First-principles data

crystal; symmetry; method; result
(NH4)2VOF4; No. 33; r2SCAN+U+rVV10; magnetisation 0.092 T
ScHf3Cu2; No. 99; DFT-r2SCAN; "magnetisation 0.028 T; spin polarisation at Fermi level -23 %"
miguelromeroite (Mn5(HAsO4)2(AsO4)2·4H2O); -; r2SCAN+U; magnetisation 0.14 T
K2IrBr2Cl4; No. 139; r2SCAN+rVV10; "magnetisation 0.049 T; spin polarisation at Fermi level -99 %"